Computed values

Crystal, Space group, Case, Method, Remark, Result
Si2GeSn, R-3m, "In replacing Si (next to 1 Si and 3 Sn), 1 out of 16", MS-B86bl, -, density of states N(E) averaged over approximately EF ± 0.4 eV 0.085 states/eV per atom
TiNbZn4, F-43m, "neutral vacancy on the Zn sublattice, cell size N_atoms = 24", HSE06 hybrid DFT, -, density of states N(E) averaged over approximately EF ± 0.4 eV 0.705 states/eV per atom
PtAgCu8Al2, P1, "In replacing Ag, 1 out of 4", HSE06 hybrid DFT, -, density of states N(E) averaged over approximately EF ± 0.4 eV 0.240 states/eV per atom
In5Bi2Te, Fmm2, -, HSE06 hybrid DFT, -, density of states N(E) averaged over approximately EF ± 0.4 eV 0.388 states/eV per atom
AuAl, P63/mcm, -, optB88-vdW, -, density of states N(E) averaged over approximately EF ± 0.4 eV 0.208 states/eV per atom
Ti4AgC3, P63/mmc, "Au replacing Ag, 16.7% Au doping", HSE06 hybrid DFT, -, density of states N(E) averaged over approximately EF ± 0.4 eV 0.308 states/eV per atom
MoNbAs3, C2/m, "neutral As vacancy (next to 3 Mo and 1 Nb), 30-atom cell", DFT (PBEsol), -, density of states N(E) averaged over approximately EF ± 0.4 eV 0.499 states/eV per atom
ScPt2Ag, I4/mmm, "neutral Ag antisite on the Pt site, cell size N_atoms = 32", HSE06 hybrid DFT, -, density of states N(E) averaged over approximately EF ± 0.4 eV 0.263 states/eV per atom
Sr2IrAuIn4, Amm2, "neutral vacancy on the Ir sublattice, cell size N_atoms = 32", DFT (PBEsol), -, density of states N(E) averaged over approximately EF ± 0.4 eV 0.466 states/eV per atom
Cu2CdPbTe4, Fmm2, -, MS0, -, density of states N(E) averaged over approximately EF ± 0.4 eV 0.306 states/eV per atom
Y4SiSe3, I4/mmm, "neutral Si antisite on the Se site (site 2 of 2), cell size N_atoms = 32", AM05, -, density of states N(E) averaged over approximately EF ± 0.4 eV 0.302 states/eV per atom
AlB2, P6/mmm, "Zr replacing Al, 1 out of 18", HSE06 hybrid DFT, -, density of states N(E) averaged over approximately EF ± 0.4 eV 0.090 states/eV per atom
SrCuO2, Cmcm, "Lu substituting for Sr, 1 in 8", r2SCAN meta-GGA, -, density of states N(E) averaged over approximately EF ± 0.4 eV 0.213 states/eV per atom
Ru3Rh2Co5, P3m1, "Ga replacing Co (site 5 of 5), 20% Ga doping", DFT-LDA, doubtful, density of states N(E) averaged over approximately EF ± 0.4 eV 1.246 states/eV per atom; electron spin polarization in an energy window around EF 1.81 %; total magnetization of the cell 3.071 μB; largest local spin magnetic moment μ_spin 1.583 μB
LaCo, P63/mmc, "Au replacing Co, 1 out of 16", DFT (PBEsol), doubtful, density of states N(E) averaged over approximately EF ± 0.4 eV 0.871 states/eV per atom; electron spin polarization in an energy window around EF -5.92 %; total magnetization of the cell 4.536 μB; largest local spin magnetic moment μ_spin 0.752 μB
HfTiSe3Te, P21/m, "Bi replacing Ti, 1 out of 4", DFT (PBEsol), "doubtful: the average over energy may be far from the value at the Fermi level itself, and can even change the other way", density of states N(E) averaged over approximately EF ± 0.4 eV 0.310 states/eV per atom